Crystal & Space group & Functional & Result \\
\hline
Sc₃Se₄ & Cmmm & DFT (r2SCAN) & lowest principal value of ρ_e-ph at room temperature from the r2SCAN functional 26.78 μΩ·cm \\
PrCoGe3 & I4mm & DFT (r2SCAN) & lowest principal value of ρ_e-ph at room temperature from the r2SCAN functional 28.09 μΩ·cm \\
Zr₄Zn₂O & C2/m & DFT (r2SCAN) & lowest principal value of ρ_e-ph at room temperature from the r2SCAN functional 49.44 μΩ·cm \\
Ag₃Ga & P6̄m2 & DFT (r2SCAN) & lowest principal value of ρ_e-ph at room temperature from the r2SCAN functional 5.47 μΩ·cm \\
Hf2Zn3 & I4/mmm & DFT (r2SCAN) & lowest principal value of ρ_e-ph at room temperature from the r2SCAN functional 19.51 μΩ·cm; ratio of the largest to the smallest principal resistivity calculated with r2SCAN 2.72; Ziman resistivity ρ_e-ph at T = 77 K (r²SCAN) 4.81 μΩ·cm; temperature coefficient of the phonon-limited resistivity at room temperature 0.348 % per K; Drude mean free time of electrons at room temperature from the r2SCAN functional 8.7 fs; r2SCAN plasma frequency 4.77 eV \\
KPd₅As₃ & Cmcm & DFT (r2SCAN) & lowest principal value of ρ_e-ph at room temperature from the r2SCAN functional 71.74 μΩ·cm \\
Y₃Bi₂Te & Immm & DFT (r2SCAN) & lowest principal value of ρ_e-ph at room temperature from the r2SCAN functional 22.85 μΩ·cm \\
SrCdTl & C2/m & DFT (r2SCAN) & lowest principal value of ρ_e-ph at room temperature from the r2SCAN functional 34.72 μΩ·cm \\
Hf₅BN₄ & R3̄m & DFT (r2SCAN) & lowest principal value of ρ_e-ph at room temperature from the r2SCAN functional 25.11 μΩ·cm; ratio of the largest to the smallest principal resistivity calculated with r2SCAN 1.42; Ziman resistivity ρ_e-ph at T = 77 K (r²SCAN) 3.71 μΩ·cm; r2SCAN phonon-limited TCR at room temperature 0.413 % per K; Drude mean free time of electrons at room temperature from the r2SCAN functional 5.3 fs; r2SCAN plasma frequency 5.74 eV \\
La₄SnTe₃ & P2/c & DFT (r2SCAN) & lowest principal value of ρ_e-ph at room temperature from the r2SCAN functional 29.22 μΩ·cm; ratio of the largest to the smallest principal resistivity calculated with r2SCAN 1.13; Ziman resistivity ρ_e-ph at T = 77 K (r²SCAN) 6.27 μΩ·cm; r2SCAN phonon-limited TCR at room temperature 0.346 % per K; Drude scattering time τ at room temperature 13.1 fs; r2SCAN plasma frequency 3.45 eV \\
rock-salt LaSe & Fm-3m & DFT (r2SCAN) & lowest principal value of ρ_e-ph at room temperature from the r2SCAN functional 22.11 μΩ·cm \\
L12 NbRu₃ & - & DFT (r2SCAN) & lowest principal value of ρ_e-ph at room temperature from the r2SCAN functional 13.15 μΩ·cm; ratio of the largest to the smallest principal resistivity calculated with r2SCAN 1.00; Ziman resistivity ρ_e-ph at T = 77 K (r²SCAN) 2.01 μΩ·cm; r2SCAN phonon-limited TCR at room temperature 0.361 % per K; Drude mean free time of electrons at room temperature from the r2SCAN functional 5.7 fs; r2SCAN plasma frequency 8.10 eV \\
Zr6C5 & C2/m & DFT (r2SCAN) & lowest principal value of ρ_e-ph at room temperature from the r2SCAN functional 17.59 μΩ·cm; phonon-limited mass resistivity at room temperature 130.9 μΩ cm g/cm³ \\
V-phase Sc₂AlSi₂ & - & DFT (r2SCAN) & lowest principal value of ρ_e-ph at room temperature from the r2SCAN functional 23.84 μΩ·cm \\
Ti₆SiN₄ & Cmcm & DFT (r2SCAN) & lowest principal value of ρ_e-ph at room temperature from the r2SCAN functional 46.22 μΩ·cm \\
AlTi₃N₂ MAX phase & - & DFT (r2SCAN) & lowest principal value of ρ_e-ph at room temperature from the r2SCAN functional 61.36 μΩ·cm \\